Calculated properties

According to PBEsol, a Fe-for-Ge substitution (FeGe) in Sr₃Ga₃Ge₂TaO₁₄ (P321) (1 in 4) has a substitution energy of 2.65 eV. According to BEEF-vdW, a Re-for-Mo substitution (ReMo) (site 1 of 2) in TaW₄Mo₃ (Pmmm) (1 in 12) (remark: doubtful: it includes the strain energy of another functional's geometry) has a substitution energy of -0.02 eV. According to optB88-vdW, a C-for-B substitution (CB) in Sc₂Rh₅CuB₂ (P4/mbm) (1 in 8) (remark: doubtful: it includes the strain energy of another functional's geometry) has a substitution energy of 1.64 eV. According to rVV10, a Bi-for-W substitution (BiW) (next to 6 Se) in TaWSSe₃ (P3m1) (1 in 6) has a substitution energy of 3.65 eV. At the r²SCAN level, a Ti-for-Mn substitution (TiMn) in MnFeCo₂Ni₄ (C2/m) (1 in 4) (remark: doubtful: it includes the strain energy of another functional's geometry) shows a substitution energy of -0.62 eV. According to HSE06, a B-for-N substitution (BN) in CaCo₂Si₂N (I4/mmm) (1 in 5) (remark: doubtful: it includes the strain energy of another functional's geometry) has a substitution energy of 3.22 eV. At the r2SCAN+D3(BJ)-ATM level, a Te-for-S substitution (TeS) (site 2 of 8) in Ag₂CdZn₃Ga₂S₈ (P1) (1 in 16) shows a substitution energy of 1.15 eV. According to PET-OMat-S (machine-learned potential), a Ga-for-Zn substitution (GaZn) (site 1 of 3) in MgZn₃S₄ (Cm) (1 in 12) has a substitution energy of 1.11 eV. At the PBEsol level, an Y-for-Ba substitution (YBa) in double perovskite Ba₂NiOsO₆ (1 in 8) shows a substitution energy of -0.83 eV. At the SevenNet-0 (machine-learned potential) level, a P-for-C substitution (PC) (next to 4 Hf and 2 Zr) in HfZr₂C₃ (I4/mmm) (1 in 15) shows a substitution energy of -0.09 eV. According to HSE06, B substituting for Si (site 2 of 2) in SnSiGe2 (P-4m2) (1 in 6) (remark: doubtful: it includes the strain energy of another functional's geometry) has a substitution energy of 1.35 eV. According to PET-OMat-S+D3(BJ) (machine-learned potential), a Ti-for-Sc substitution (TiSc) in B2 ScCo (1 in 16) has a substitution energy of -0.10 eV. According to PBEsol, a Rb-for-Sr substitution (RbSr) (8-fold site) in Sr₂GeO₄ (P2₁/c) (1 in 8) has a substitution energy of 5.02 eV. At the MACE-MPA-0+D3(BJ) (machine-learned potential) level, a Hg-for-Al substitution (HgAl) in Ga₃AlN₂P₂ (Amm2) (1 in 4) shows a substitution energy of 3.12 eV. According to HSE06, a Cd-for-Mo substitution (CdMo) (4-fold site) in β′-MoO₃ (1 in 8) (remark: doubtful: it includes the strain energy of another functional's geometry) has a substitution energy of 11.63 eV. At the PBEsol level, a Bi-for-Te substitution (BiTe) (next to 4 Ag and 2 Sb) in Ag₃SbTe₄ (C2/m) (1 in 12) shows a substitution energy of 0.41 eV. According to MACE-MPA-0 (machine-learned potential), S substituting for O in RuO3 (P6322) (1 in 18) has a substitution energy of -0.17 eV. At the r²SCAN level, a Si-for-Ge substitution (SiGe) in FeB-type ZrGe (1 in 16) shows a substitution energy of -0.17 eV. At the PBEsol level, a Li-for-In substitution (LiIn) in Pd₃In (Pm3̄m) (1 in 8) shows a substitution energy of 1.10 eV. At the r²SCAN level, an Ag-for-Ir substitution (AgIr) in Mg₂IrAl₃ (R3̄m) (1 in 8) shows a substitution energy of 2.27 eV. According to HSE06, a Ga substitutional (GaNi) in fcc Ni (1 in 27) (remark: doubtful: the cells may be in different spin or electronic states, so their differences needn't come from the stated change) has a substitution energy of -2.84 eV. According to r²SCAN, S substituting for N (next to 3 Al and 1 Ga) in GaAl3N2P2 (Cm) (1 in 8) has a substitution energy of 0.26 eV. According to MACE-MPA-0 (machine-learned potential), P substituting for O (site 1 of 3) in a sheet of AsO2 (1 in 16) has a substitution energy of 3.61 eV. At the optB88-vdW level, a Mn-for-Cu substitution (MnCu) in YCuBC (P4/nmm) (1 in 8) (remark: doubtful: it includes the strain energy of another functional's geometry) shows a substitution energy of -0.16 eV. According to TM, a Nb-for-Ta substitution (NbTa) (12-fold site) in Ta₃B₄ (Immm) (1 in 15) (remark: doubtful: it includes the strain energy of another functional's geometry) has a substitution energy of -0.17 eV. According to LDA, a Zn-for-In substitution (ZnIn) (site 1 of 4) in In₄Ga₃As₃Sb₄ (P1) (1 in 8) (remark: doubtful: it includes the strain energy of another functional's geometry) has a substitution energy of 0.28 eV. At the LDA level, a Ge-for-Al substitution (GeAl) (10-fold site) in LaMn₄Al₈ (C2/m) (1 in 16) (remark: not the ground state; doubtful: it includes the strain energy of another functional's geometry) shows a substitution energy of -0.04 eV. At the r²SCAN level, a Ni-for-Ir substitution (NiIr) (next to 12 Ir) in NbIr₇ (Fm3̄m) (1 in 28) shows a substitution energy of 0.21 eV. At the HSE06 level, a Te-for-Cl substitution (TeCl) (6-fold site) in CsLiCl₂ (P4/nmm) (1 in 16) (remark: doubtful: it includes the strain energy of another functional's geometry) shows a substitution energy of 3.75 eV. According to PBEsol, Cl substituting for S in BaAu2SnS4 (I222) (1 in 16) has a substitution energy of 0.27 eV. According to r²SCAN, a Cu-for-Zn substitution (CuZn) in BaZnSn₂ (C2/c) (1 in 8) has a substitution energy of 0.08 eV. According to r²SCAN, a Bi-for-Hf substitution (BiHf) in HfTe₅ (Cmcm) (1 in 6) (remark: doubtful: it includes the strain energy of another functional's geometry) has a substitution energy of 3.43 eV.